compound; symmetry; method; lowest Γ-point phonon frequency excluding acoustic modes (imaginary reported as negative) [1/cm]
CoPdSb2; P-3m1; PET-OMat-S (machine-learned potential); 102.7
AgIn4Mg5; P4/mmm; GGA-PBEsol; 28.16
BiInMg; Pnma; PET-OMat-S (machine-learned potential); 22.51
Pd4Pt4Zn; I4/mmm; PET-OMat-S (machine-learned potential); 88.55
MoPd5; P-62m; EAM (force field); 71.51
Ag2Pd7; P-31m; SevenNet-l3i5 (machine-learned potential); 67.86
AsCsPb; R3m; PET-OMAD-S+D3(BJ) (machine-learned potential); 66.71
Cu2Ga7Sr3; C2/m; GGA-PBEsol; 71.44